Simulation summary

- V_O defect in amorphous InGaZnO4, realization no. 6 of the 168-atom cell: r2SCAN + transition-state theory (remark: a learned potential made the glass; not checked against measurements) activation energy of the defect diffusion coefficient, charge +2, 100–400 °C 1.25 eV, log10 of the Arrhenius prefactor of the diffusivity in cm²/s for charge +2 between 100 and 400 °C -1.7